DFT results

crystal & system & functional & (-1/-2) defect level above the top of the valence band [eV] & (-1/-2) defect level below the bottom of the conduction band [eV] \\
\hline
wadsleyite (Mg$_2$SiO$_4$) & magnesium vacancy, site 4a at 0 0 0 & HSE06 & 1.24 & 5.39 \\